Compound	System	Theory	Remark	Core-level Ga 2p binding-energy shift (relative to its element's mean in the defect-free film) [eV]
amorphous InGaZnO4 of low density (5.53 g/cm³)	Ga atom (neighbours O at 1.84, 1.86 and 1.89 Å; H at 1.65 Å; nearest metal Zn at 2.86 Å; 1.65 Å from the defect) at an O vacancy holding two H (charge 0; as two H on metals; the missing O was bonded to 1 In and 2 Ga; nearest metals Ga at 1.6 Å, In at 2.2 Å, Ga at 2.5 Å, Zn at 2.9 Å and Ga at 3.6 Å)	r2SCAN ΔSCF	not checked against measurements; a learned potential made the glass	-0.04